Simulation summary

| Crystal | Symmetry | Functional | Nearest-neighbour bond length d(Pd–Zn) [Å] | Nearest-neighbour bond length d(Pd–Bi) [Å] |
|---|---|---|---|---|
| Pd6Zn2Bi | C2/m, monoclinic | r2SCAN | 2.56 | 2.77 |